Computed values

| formula | space group | case | method | remark | vacuum work function [eV] |
|---|---|---|---|---|---|
| BiPdAs(001) surface | P213, no. 198 | 6.3 Å slab | r2SCAN+SOC | - | 4.33 |
| Bi3Sn2Au4(010) surface | C2/m, no. 12 | 6.3 Å slab | HSE | - | 4.24 |
| Ti4CrPd3 | P4/mmm | (110) surface, 4.1 Å film | r²SCAN | doubtful | 4.07 |
| InRh2Nb2Sb(110) surface | I-42d, no. 122 | 4.3 Å slab | GGA-PBEsol | - | 4.39 |
| Ir2Si(100) surface | Pnma, no. 62 | 7.9 Å slab | HSEsol | - | 5.05 |
| Y8Ag2Ga | - | (100) film, about 8 Å thick (on the ordered crystal's own axes), with Cu for the outermost Ag | r²SCAN | - | 3.09 |
| MoTi2(001) surface | I4/mmm, no. 139 | 18.9 Å slab | TM | - | 3.56 |
| Pt2Ta(001) surface | I4/mmm, no. 139 | 12.6 Å slab | r²SCAN | - | 5.41 |
| SnWS4 | Cm, no. 8 | freestanding sheet, thickness 1 layer | r2SCAN+rVV10 | - | 6.07 |
| Mg2ZrTi | P4mm | (110) surface, 8.4 Å film | HSE | - | 3.44 |
| ZrIr2Zn | Fm-3m | (110) surface, 6.6 Å film | HSE | - | 4.45 |
| AlLaSi2(11-20) surface | P-3m1, no. 164 | 6.2 Å slab | r2SCAN+SOC | - | 3.82 |